1. HLi₂Mo₆N₉ [P3m1]: r²SCAN E_form -0.7 eV per atom
2. MgSb₂Se₂Te₂ [R3̄m]: r2SCAN+rVV10 E_form -0.5 eV per atom
3. AlCo₃Cu₅GaO₁₀ [R3m]: r2SCAN+U E_form -1.4 eV per atom
4. Ba₄Bi₂O₁₂PbSn [R3̄]: r²SCAN E_form -2.1 eV per atom
5. MoRe₂Ti [P4/mmm]: r²SCAN E_form -0.3 eV per atom
6. Al₂AsGe₄Y₃Zn₂ [P2/m]: r²SCAN E_form -0.7 eV per atom
7. Be₄P₂S [I4̄m2]: r2SCAN+rVV10 E_form -0.6 eV per atom
8. Hf₂MgN₃ [C2/m]: r²SCAN E_form -1.7 eV per atom
9. NiO₂Sr [Cmcm]: r2SCAN+U E_form -2.0 eV per atom
10. Ag₂Be₁₇S₁₈ [P4̄m2]: HSE E_form -1.1 eV per atom
11. Ca₁₀Cr₄O₂₅P₂ [P1]: r2SCAN+U E_form -2.9 eV per atom
12. Au₃Bi₄La₃ [I4̄3d]: HSE E_form -1.0 eV per atom
13. SnTe₃Zr [Fddd]: HSE E_form -0.7 eV per atom
14. Sb₄Y₅Zn [I4/m]: r²SCAN E_form -1.1 eV per atom
15. Cd₂InSbTe₂ [Pmn2₁]: r2SCAN+rVV10 E_form -0.4 eV per atom
16. Hg₂KMo₂NbSe₄Te₂ [Amm2]: r2SCAN+rVV10 E_form -0.7 eV per atom
17. LaNi₂P₂ [I4/mmm]: r²SCAN E_form -1.1 eV per atom
18. vanadium(III) oxyfluoride (VOF) [P2₁/m]: r2SCAN+U E_form -2.8 eV per atom
19. CaLaO₄ [Cm]: r²SCAN E_form -2.5 eV per atom
20. HMoO₂ [I4/m]: r2SCAN+U E_form -1.5 eV per atom
21. Co₃Fe₄ [I4/mmm]: r²SCAN E_form -0.2 eV per atom
22. N₄Si₂Ti [P6₃/mmc]: HSE E_form -1.2 eV per atom
23. PtTe₅ [P3̄m1]: r2SCAN+D4 E_form -0.2 eV per atom
24. Ba₂C₄N₂Sr [P2₁/c]: r²SCAN E_form -0.6 eV per atom
25. AlTe₂Tl [I4/mcm]: r2SCAN+rVV10 E_form -0.6 eV per atom
26. V2NS [P63/mmc]: r²SCAN E_form -1.1 eV per atom
27. double perovskite IrLa₂NiO₆: r2SCAN+U E_form -2.5 eV per atom
28. Al₅B₆CoO₁₈ [P2₁/c]: r²SCAN E_form -2.8 eV per atom
29. N₂SrTi [P4/nmm]: r²SCAN E_form -1.6 eV per atom
30. Ta2AsTe [P-6m2]: r²SCAN E_form -0.2 eV per atom
31. Pt2VO6 [P2/m]: r2SCAN+U E_form -1.3 eV per atom
32. HgSe₂Sn [P3m1]: r2SCAN+rVV10 E_form -0.3 eV per atom